Q: What does optB88-vdW//rev-vdW-DF2 give for CH₃N(C)CH₂* dissociation to CH₃N(C)CH* + H* at the (0001) surface of ruthenium (remark: the same calculation in rev-vdW-DF2 missed its lab check)?
A: The activation energy from the adsorbed reactant is 0.74 eV.

Task: estimate the DFT-r2SCAN result for the arsenic–hydrogen complex (As_{Si}–Hᵢ) in α-quartz SiO₂ (charge state 0) (remark: such values missed their lab check).
Answer: initial-state O 1s BE shift vs. pristine bulk (one atom, 1.3 Å from defect center) 0.32 eV, initial-state O 1s BE shift vs. pristine bulk (one atom, 1.7 Å from defect center) -0.03 eV, initial-state O 1s BE shift vs. pristine bulk (one atom, 1.8 Å from defect center) 0.08 eV, initial-state O 1s BE shift vs. pristine bulk (one atom, 2.0 Å from defect center) -0.82 eV, initial-state O 1s BE shift vs. pristine bulk (one atom, 3.4 Å from defect center) -0.04 eV and initial-state O 1s BE shift vs. pristine bulk (one atom, 3.5 Å from defect center) -0.18 eV

Q: What does DFT-r2SCAN give for C interstitial solute at the Sigma 3 (112) symmetric tilt grain boundary with [11̄0] tilt axis in CsCl-type RuAl (A = 0.87 nm² per solute) (remark: not checked against measurements; the host has moments that may be an artifact)?
A: The Rice-Wang change in work of separation per solute atom, solute at its most stable site on either fracture surface (negative if embrittling) is -0.25 eV, the W_sep(segregated) − W_sep(clean), solute at the lowest-energy site on either fracture surface is -0.05 J m⁻² and the surface segregation energy from an interstitial site in bulk RuAl, solute at its most stable site on either fracture surface (negative if bound) is -1.64 eV.

Task: estimate the ωB97X-D3(BJ) result for an intermediate in the oxidative addition reaction Ni(PF₃)₃ + HI → NiHI(PF₃)₃ in the gas phase (singlet, both breaking and forming bonds present).
Answer: I-H bond length (bond that breaks during the reaction) 1.89 angstrom, I-H Mayer bond order (bond broken by the reaction) 0.44, r_Ni–I (bond formed during the reaction) 2.54 angstrom, Ni-I Mayer bond order (bond formed by the reaction) 0.69, r_Ni–H (bond formed during the reaction) 1.53 angstrom and Ni-H Mayer bond order (bond formed by the reaction) 0.45

Task: estimate the PBE0-D3(BJ)//ωB97X-D3(BJ) result for the gas-phase ion-pair formation e⁻ + GeCl2(OH) → GeCl2⁺ + OH⁻ + e⁻ (remark: not checked against measurements).
Answer: thermochemical onset at 0 K 10.64 eV

Q: What does optB88-vdW//rev-vdW-DF2 give for SiI2N(C(CH3)(NCH(CH3)2))(CH(CH3)2) adsorbed on Ni-terminated δ-Ni2Si(100) (axes b < a < c) (remark: the same calculation in rev-vdW-DF2 missed its lab check)?
A: The formation energy referenced to gas-phase CH₄, NH₃, SiH₄, HI and H₂ is 1.87 eV.

Q: What does r²SCAN-D4//ωB97X-D3(BJ) give for the gas-phase dissociative electron attachment e⁻ + InMeF(dmp) → InMe(dmp) + F⁻ (dmp: 3-dimethylaminopropyl) (remark: not checked against measurements)?
A: The thermochemical onset at 0 K is 2.12 eV.

Task: estimate the BEEF-vdW on rev-vdW-DF2 geometries result for an ordered monolayer of the carboxylic acid C9H18O2 (R-COOH → RCOO* + ½ H2, R = octyl) on clean copper (111) surface (coverage 4.55 molecules nm⁻², 1 per surface cell) (remark: not checked against measurements).
Answer: per-molecule reaction energy ΔEr (from the uncoated surface and gaseous reactant, ΔEr < 0 favorable) -0.96 eV and φ (uncoated substrate) 4.97 eV

Task: estimate the DFT-HSE06 result for antimony incorporated on the nitrogen sublattice (Sb_{N}) in wurtzite GaN (charge +2, spin 1, about C1 symmetry, nucleus: N with 4 Ga at 1.91 to 1.98 Å, 3.16 Å from the atom with the most spin) (remark: the ground state is unsure).
Answer: l = 1 component of the spin population in the atom's PAW sphere 0.073 electrons

Task: estimate the DFT (LDA) result for a bilayer of H-WSTe (Te-W-S from the bottom) on MoSe2 midway between AbA BcB and AbA CaC stacking (stacking order: bottom → top, anions: uppercase, in-plane lattices: strained to match) (remark: not checked against measurements).
Answer: energy difference ΔE with respect to the AbA BcB stacking order 12.42 meV per unit cell, van der Waals gap (distance between facing atomic planes) 3.404 angstrom and Δφ (electrostatic potential in vacuum, above minus below) -1202.9 mV

Q: What does HSE06 on r²SCAN geometries give for an O atom (bonded to 3 Ga and 1 Zn; 3.31 Å from the defect) at an O vacancy (charge 0; the missing O was bonded to 2 In and 1 Ga; nearest metals Ga at 1.6 Å, In at 1.8 Å, In at 2.4 Å, Ga at 3.3 Å and Zn at 3.4 Å) in a-InGaZnO₄ (cooling rate 3 K/ps) (remark: such values missed their lab check; a learned potential made the glass)?
A: The NQCC C_Q for ¹⁷O is 2.87 MHz.

Task: estimate the HISS result for Nb on Hf's site next to a vacancy of O in monoclinic HfO2 (P21/c) (on the O site with 3 Hf neighbours at a mean 2.08 Å, net spin 0 μB at charge +3 and 1 μB at charge +2) (remark: the pair isn't bound at some charges; the host also self-traps holes; such values missed their lab check).
Answer: emission FWHM at 0 K for hole capture in charge state +2 0.57 eV

Task: estimate the PBEsol on r²SCAN geometries result for one impact of a neutral 8 eV He atom on pristine W(100) (incident along the normal, on a line that passes 0.93 Å from W at the top and 1.44 Å from W 1.5 Å below the top, slab at 0 K, at the moment of the greatest force on the projectile) (remark: not checked against measurements; one trajectory, not a mean).
Answer: potential energy referenced to the undisturbed surface and a distant projectile 4.57 eV

Task: estimate the rev-vdW-DF2 result for gaseous CdC10H20N2S4 in the saturated vapor over solid Cd2(S2CNEt2)4 (P21/c molecular crystal with 2 formula units in the primitive unit cell) (remark: this method missed its lab check on differences between like compounds; melting and decomposition are ignored; this method overstates metal-organics' vapor pressures, on average over tenfold; this functional's sublimation energies depend on the pseudopotentials).
Answer: mole fraction in the saturated vapor at a total pressure of 1 Torr 1

Task: estimate the r²SCAN-D4//ωB97X-D3(BJ) result for the gas-phase abstraction TiCpCl3 + SiH3 → TiCpCl2 + SiH3Cl (remark: the same calculation in ωB97M-V missed its lab check on transition metals' reaction enthalpies).
Answer: enthalpy change from reactants to products at 298 K -71.7 kJ mol⁻¹

Task: estimate the RPBE on r²SCAN geometries result for vacancy-mediated migration of aluminum in V₂N (P3̄1m, No. 162) (on the V sublattice, in a pair with one V vacancy) (remark: not checked against measurements).
Answer: solute–vacancy binding enthalpy at 0 K (positive when the pair is bound) 0.13 eV

Task: estimate the ωB97M-V/SMD//B3LYP-D4 result for Ge-Ge bond cleavage by HF in the germanium cluster model GeF₃-GeH₃ in water (extra explicit waters: 3, etchant: 1 M, mechanism: associative) (remark: this method missed its lab check).
Answer: relative Gibbs energy of the pre-reactive complex (25 °C, separated reactants as zero) 29.4 kJ mol⁻¹, Gibbs free energy of the intermediate (adduct) relative to the separated reactants at 25 °C 17.1 kJ mol⁻¹, Gibbs energy of the second transition state relative to the separated reactants (Ge-O forms, Ge-Ge breaks and H transfer, 25 °C) 185.6 kJ/mol and relative Gibbs energy of the post-reaction complex (25 °C, separated reactants as zero) 23.0 kJ mol⁻¹

Task: estimate the DD-RSH-CAM result for a fluorine interstitial (Fᵢ) in α-SnO.
Answer: nearest-neighbor F-Sn distance (charge state +1) 1.92 angstrom and nearest-neighbor F-Sn distance (charge state -1) 2.25 angstrom

Q: What does r²SCAN on r²SCAN+rVV10 geometries give for a Cl atom (in Cl2MoO; bonded to Mo; one of 2 alike) of reacted MoO2Cl2 (split into Cl2MoO (on N) and O (on Si)) on (2×1)-reconstructed Si(100) surface with one Si–NH₂ and one Si–H per dimer, all Si–NH₂ on the same side of the row (surface coverage 0.85 nm⁻²) (remark: other products may be lower)?
A: The atoms-in-molecules (AIM) charge on Cl in the ground state is -0.63 e, the q_Bader(Cl) with the core hole (hole charge included) is 0.05 e, the change in adsorbate Bader electron population from the ground state to the core-hole state (overestimates electron transfer) is 0.29 and the initial-state ΔBE(Cl 2p3/2) range across like atoms (max − min) is 0.30 eV.

Task: estimate the PBEsol on r²SCAN geometries result for vacancy-mediated migration of cobalt in NbN (P6̄m2, No. 187) (Nb-substitutional, in a pair with V_Nb, rich limits at Δμi = 0 or zero vacancy formation energy, whichever is reached first, without other compounds) (remark: the same calculation in r2SCAN missed its lab check; diffusion in real samples may be far faster).
Answer: Ea for diffusion, equilibrium cv, Nb-rich 5.82 eV and Ea for diffusion, equilibrium cv, N-rich 3.16 eV

Q: What does rev-vdW-DF2//r²SCAN+rVV10 give for the reaction O-H* + MoO2Cl2 → O-MoO2Cl* + HCl at a full inhibitor layer of butylphosphonic acid (bound by BuPO3H2 + OH* → PC4H10O3* + H2O; 5.4 per nm²), less one molecule per cell, on a-Al₂O₃ with a surface OH coverage of 7.2 per nm² (1.11 nm² surface unit cell) (remark: not checked against measurements; one patch of a glass that a learned potential made; the reference layer relaxed to a lower form; the slab has a lower form)?
A: The reaction energy from the separated reactants to the adsorbed products is 0.02 eV and the ΔE_rxn (separated reactants → separated products) is -0.65 eV.

Q: What does rev-vdW-DF2 on r²SCAN+rVV10 geometries give for one H2 molecule on free-standing monolayer 1H-MoS2 with O in place of one S of the upper face (remark: r2SCAN+rVV10 missed its lab check on the few such cases measured)?
A: The adsorption energy (in its physisorption well on the upper side, negative if bound) is -0.087 eV.

Task: estimate the PBE0-D3(BJ)//ωB97X-D3(BJ) result for the gas-phase dissociative electron attachment e⁻ + PbMe2 → PbMe⁻ + CH3 (remark: not checked against measurements).
Answer: thermochemical onset at 0 K 1.16 eV

Q: What does scalar-relativistic MP2 give for a free pair of neutral oxygen and iron atoms (zero of energy at infinitely separated atoms, lowest electronic state obtained) (remark: not checked against measurements)?
A: The interaction energy at a separation of 0.4 Å is 848.1 eV, the interaction energy at a separation of 0.45 Å is 598.6 eV, the interaction energy at a separation of 0.5 Å is 418.5 eV, the interaction energy at a separation of 0.6 Å is 210.5 eV, the interaction energy at a separation of 0.7 Å is 111.0 eV and the interaction energy at a separation of 0.8 Å is 60.97 eV.